Computed values

* Ba<sub>2</sub>CuO<sub>3</sub> (Immm): HSE N(E) within ~0.4 eV of E<sub>F</sub> 0.090 states/eV per atom
* Sc<sub>2</sub>TeSe (R-3m): GGA-PBEsol Θ<sub>D</sub> (elastic) 306.2 K
* ScPt<sub>2</sub>Si (Cmcm): GGA-PBEsol Θ<sub>D</sub> (elastic) 342.4 K
* NiAl<sub>5</sub> (P-3m1), (10-10)-oriented surface, film thickness 4.9 Å: MEAM (force field) surface formation energy 0.94 J/m2
* PtNi<sub>2</sub>Al<sub>3</sub> (P-3m1), (10-10)-oriented surface, film thickness 7.2 Å: TM computed band-gap energy 0.00 eV
* Ta<sub>4</sub>NbCN<sub>4</sub> (P3m1), Sb incorporated on the Nb sublattice (SbNb), 1-in-4 replacement: LAK N(E) within ~0.4 eV of E<sub>F</sub> 0.287 states/eV per atom
* Te<sub>3</sub>As<sub>4</sub> (C2/m), neutral As interstitial (As<sub>i</sub>), supercell of 42 atoms: PBEsol+D3 N(E) within ~0.4 eV of E<sub>F</sub> 0.334 states/eV per atom
* HfWN (P3m1): PET-OMat-S (machine-learned potential) volume per atom 13.7 Å³/atom
* BaRu<sub>2</sub>AsP (I4mm), neutral As vacancy defect (VAs), relative to the pure elements, supercell of 25 atoms: MACE-MPA-0 (machine-learned potential) defect formation enthalpy ΔH<sub>f</sub> 3.71 eV
* perovskite yttrium scandate, Ti incorporated on the Sc sublattice (TiSc), 1-in-8 replacement: GGA-PBEsol total magnetic moment per cell 1 μ_B, largest on-site spin moment 0.612 μ_B
* In4GaAlP6 (P3m1), neutral P vacancy (site 4 of 6), 48-atom cell, from the pure elements: GGA-PBEsol defect formation enthalpy ΔH<sub>f</sub> 3.06 eV
* CuAl2-type Ta<sub>2</sub>Ni (I4/mcm), (100)-oriented surface, film thickness 6.2 Å: HSE (remark: doubtful: it includes the strain energy of another functional's geometry) surface formation energy 2.96 J/m2
* In2Si2TeS5, sheet: GGA-PBEsol (remark: doubtful) ionization potential (IP) 6.08 eV
* gamma-tungsten(VI) oxide, Ti incorporated on the W sublattice (TiW) (site 2 of 2), 1-in-8 replacement: r²SCAN lattice constant a 7.713 Å, lattice parameter b 7.444 Å, cell parameter along the c axis 10.79 Å, average nearest-neighbor distance at the 6-coordinate dopant site 1.937 Å, relative change in volume per atom 2.065 %
* MgCu<sub>2</sub>In (P6<sub>3</sub>/mmc), neutral Cu vacancy defect (VCu), supercell of 32 atoms: LDA N(E) within ~0.4 eV of E<sub>F</sub> 0.311 states/eV per atom
* MgTiZn<sub>2</sub> (P4/mmm), Li incorporated on the Zn sublattice (LiZn), 1-in-16 replacement: r²SCAN lattice constant a 4.395 Å, cell parameter along the c axis 3.313 Å, average nearest-neighbor distance at the 14-coordinate dopant site 2.925 Å, relative change in volume per atom 0.393 %
* Nb<sub>4</sub>ZnAlC<sub>2</sub> (P-6m2), W incorporated on the Nb sublattice (WNb) (site 1 of 2), 1-in-16 replacement: HSE N(E) within ~0.4 eV of E<sub>F</sub> 0.355 states/eV per atom
* NbMoPd<sub>4</sub> (Pmmm), (110)-oriented surface, film thickness 6.8 Å: r²SCAN computed band-gap energy 0.00 eV
* ZrPt<sub>6</sub>Zn<sub>5</sub> (C2/m), neutral Zr antisite on the Pt site (ZrPt) (next to 4 Pt, 7 Zn and 1 Zr), supercell of 36 atoms: BEEF-vdW N(E) within ~0.4 eV of E<sub>F</sub> 0.326 states/eV per atom
* TlAlPo<sub>2</sub> (I4/mcm), (101)-oriented surface, film thickness 10.7 Å: LDA ionization potential (IP) 4.82 eV
* Pt2Ag3 (P2/m), neutral C interstitial, 40-atom cell, Ag-rich: SOGGA (remark: doubtful: it includes the strain energy of another functional's geometry) defect formation enthalpy ΔH<sub>f</sub> 0.96 eV
* ilmenite-type cadmium metastannate, Lu incorporated on the Cd sublattice (LuCd), 1-in-8 replacement: TASK computed max. energy gap near E<sub>F</sub> 2.735 eV, computed E<sub>gap</sub> (HOMO-LUMO) 0.000 eV; vs experiment: undoped CdSnO3 (ilmenite, R-3): band gap = 3.07 eV
* orthorhombic indium tungstate: SCAN+rVV10 (remark: doubtful: it includes the strain energy of another functional's geometry) E<sub>form</sub> -2.14 eV/atom
* Ni<sub>4</sub>ZnAl<sub>3</sub> (P4/mmm), (110)-oriented surface, film thickness 4.0 Å: SG4 (remark: doubtful: it includes the strain energy of another functional's geometry) surface formation energy 1.93 J/m2